| Formula | Symmetry | Case | measured | Theory | Remark | Surface energy [J/m2] |
|---|---|---|---|---|---|---|
| (10-10) Al5InSb6 surface | P31m | 19.6 Å thick film | - | r2SCAN meta-GGA | doubtful: it includes the strain energy of another functional's geometry | 0.57 |
| (10-10) CuZn surface | R-3m | 6.0 Å thick film | - | GGA-PBE | doubtful: it includes the strain energy of another functional's geometry | 1.00 |
| (010) Na2LiN3O6 surface | Imm2 | 5.1 Å thick film | - | GGA-PBEsol | - | 0.21 |
| (110) GaSnTe2 surface | P4/mmm | 12.2 Å thick film | - | GGA-PBEsol | - | 0.21 |
| galena (PbS) | Fm-3m | (110) surface, 6.4 Å thick film | - | PET-OMat-S (machine-learned potential) | - | 0.58 |
| (001) ordered Al0.5Ga0.5P surface | Pmmn | 14.4 Å thick film | - | GGA-PBEsol | - | 0.69 |
| (010) VMo4 surface | Fmmm | 4.4 Å thick film | - | GGA-PBE | - | 2.72 |
| (10-10) MoN surface | P6_3/mmc | 12.3 Å thick film | - | GGA-PBEsol | - | 2.33 |
| (11-20) CaTiO2Te surface | P3m1 | 7.3 Å thick film | - | GGA-PBEsol | doubtful: it includes the strain energy of another functional's geometry | 0.40 |
| (100) ordered MgSn0.5Si0.5N2 surface | I-4 | 4.7 Å thick film | - | PET-OMAD-S (machine-learned potential) | - | 1.56 |
| (11-20) AlNbN2 surface | R-3m | 7.2 Å thick film | - | DFT-LDA | doubtful: it includes the strain energy of another functional's geometry | 3.27 |
| (0001) D019 Fe3Ge surface | P6_3/mmc | 4.2 Å thick film | - | GGA-PBE | doubtful: it includes the strain energy of another functional's geometry | 1.93 |
| (100) PtPdGe2 surface | Pmn2_1 | 5.5 Å thick film | - | PET-MAD-S 1.6 (machine-learned potential) | - | 1.25 |
| (110) PtCoGeSi surface | P4mm | 4.6 Å thick film | - | vdW-DF-C09 | doubtful: it includes the strain energy of another functional's geometry | 1.32 |
| silver subfluoride (Ag2F) | - | (11-20) surface, 5.9 Å thick film | - | GGA-PBEsol | - | 0.82 |
| (001) CrB-type NiB surface | - | 5.9 Å thick film | - | GGA-PBE | doubtful: it includes the strain energy of another functional's geometry | 2.51 |
| RuCoGeSi | P21 | (100) surface, 9.2 Å film | - | MACE-MPA-0 (machine-learned potential) | - | 1.84 |
| LiOsO3 | R-3c | (11-20) surface, 5.1 Å film | - | GGA-PBEsol | - | 1.39 |
| (010) m-ZrO2 surface | - | 7.9 Å thick film | ZrO2 (monoclinic, P21/c): mean surface energy 2.9 J/m² (surface enthalpy, hydrated surface, averaged over facets, calorimetry on nanoparticles) | DFT-LDA | doubtful: it includes the strain energy of another functional's geometry | 2.61 |
| (110) zinc-blende GaSb surface | F-43m | 11.0 Å thick film | - | PW91 | doubtful: it includes the strain energy of another functional's geometry | 0.49 |
| (11-20) Ga3PAsSb surface | P3m1 | 6.2 Å thick film | - | MACE-MPA-0 (machine-learned potential) | - | 0.49 |
| (110) Rh2CdSn surface | Fm-3m | 6.8 Å thick film | - | GGA-PBEsol | - | 1.26 |
| (110) Ni2CuAl surface | Pmm2 | 8.3 Å thick film | - | GGA-PBE | doubtful: it includes the strain energy of another functional's geometry | 1.35 |
| (100) In2GaTe3 surface | Immm | 8.7 Å thick film | - | GGA-PBE | - | 0.26 |
| (001) TiO2 surface | Pnma | 13.5 Å thick film | TiO2 (rutile, P42/mnm): mean surface energy 2.2 J/m² (surface enthalpy) | optB88-vdW | doubtful: it includes the strain energy of another functional's geometry | 0.82 |
| CoPtSi2 | P21 | (001) surface, 9.4 Å film | - | GGA-PBEsol | - | 1.42 |
| (0001) hcp Ru surface | - | 8.6 Å thick film | - | MACE-MPA-0 (machine-learned potential) | - | 2.64 |
| (11-20) CdPbSSe surface | R3m | 8.1 Å thick film | - | revPBE | doubtful: it includes the strain energy of another functional's geometry | 0.07 |
| (10-10) HfNi2Sb surface | P6_3/mmc | 10.8 Å thick film | - | MACE-MPA-0 (machine-learned potential) | - | 1.87 |
| MgHgZnS3 | P3m1 | (11-20) surface, 4.0 Å film | - | PET-OMAD-S+D3(BJ) (machine-learned potential) | - | 0.50 |
| (100) RbAuS surface | Cmcm | 13.2 Å thick film | - | GGA-PBEsol | - | 0.19 |
| (010) ordered In0.5Ga0.5N surface | Cm | 6.7 Å thick film | - | GGA-PBEsol | - | 1.50 |